| Crystal | Space group | Case | Method | Remark | Result |
|---|---|---|---|---|---|
| cubic scandium sesquioxide | Ia3̄ | hydrogen interstitial | DD-RSH-CAM | - | nearest-neighbour H–O distance, charge state +1 0.97 Å; nearest-neighbour H–Sc distance, charge state -1 2.10 Å |
| beta-gallium sesquioxide | C2/m | hydrogen interstitial | hybrid DFT (HSE06) | - | nearest-neighbour H–O distance, charge state +1 1.10 Å |
| ζ-diniobium pentoxide | - | hydrogen interstitial | DFT (r2SCAN) | - | nearest-neighbour H–O distance, charge state +1 0.97 Å; nearest-neighbour H–O distance, charge state 0 0.98 Å |
| zircon-type ZrSiO₄ | - | hydrogen interstitial | DFT (r2SCAN) | - | nearest-neighbour H–O distance, charge state +1 1.03 Å |
| tetragonal perovskite barium metatitanate | - | hydrogen interstitial | hybrid DFT (HSE06) | the perfect host is probably unstable at 0 K | nearest-neighbour H–O distance, charge state +1 0.96 Å |
| HfO2 | Pca21 | interstitial H | DFT (r2SCAN) | - | nearest-neighbour H–O distance, charge state +1 0.98 Å; nearest-neighbour H–Hf distance, charge state -1 1.92 Å |
| rhombohedral LaAlO3 | R-3c | interstitial H | DD-RSH-CAM | this charge state isn't settled | nearest-neighbour H–O distance, charge state +1 0.96 Å; nearest-neighbour H–La distance, charge state -1 1.96 Å |
| tetragonal lead(II) titanate | - | hydrogen interstitial | DFT (r2SCAN) | - | nearest-neighbour H–O distance, charge state +1 0.98 Å; nearest-neighbour H–Ti distance, charge state -1 1.67 Å |